Simulation summary

When Pb incorporated on the In sublattice in indium(II) oxide (InO) (space group No. 139) (5.56% Pb) is calculated with HSE06, the calculated max. energy gap near E_F is 1.090 eV and the calculated HOMO-LUMO gap is 0.000 eV.